- Ir(CH2CHCH2)(CO)2 on the (111) surface of iridium: r2SCAN+rVV10//rev-vdW-DF2 (remark: the same calculation in rev-vdW-DF2 missed its lab check) formation energy referenced to solid Ir and gas-phase CH4, H2O and H2 4.87 eV
- hydrogen-covered silicon (001) 2×1 surface, reaction Si3H8(g) + H* → SiH3* + Si2H6(g) (exchange with a surface group; the molecule's Si atom gives one of its own H atoms to the leaving group, and takes the surface's) at a surface Ge atom next to Ge, 2.36 nm² cell: HSE06-D3(BJ)//r2SCAN+rVV10 (remark: not checked against measurements) ΔE‡ (from the adsorbed state) 1.95 eV, TS energy vs. separated reactants 1.29 eV, reverse activation energy from the adsorbed products 2.08 eV, overall reaction barrier, maximum energy rise from any state to a subsequent state, including product desorption 1.95 eV
- amorphous Ga-Zn-O with Ga:Zn = 5:1, O atom (bonded to 3 Ga; 2.93 Å from the defect) at an O vacancy (charge +2; the missing O was bonded to 3 Ga; nearest metals Ga at 2.3 Å, Ga at 2.3 Å, Ga at 2.6 Å, Ga at 2.8 Å and Ga at 3.5 Å): r2SCAN (remark: such values missed their lab check; a learned potential made the glass) ¹⁷O quadrupole coupling C_Q (eQV_zz/h) 6.39 MHz, asymmetry parameter of the nuclear quadrupole interaction 0.32
- TiN in Fm-3m, Na on Ti's site, rich limits set by the pure elements or spontaneous vacancies, ignoring other compounds: optB86b-vdW on r2SCAN geometries (remark: not checked against measurements) defect formation energy of dissolved Na, Ti-rich chemical potentials, bulk Na reference 2.25 eV, defect formation energy of dissolved Na, N-rich chemical potentials, bulk Na reference -0.27 eV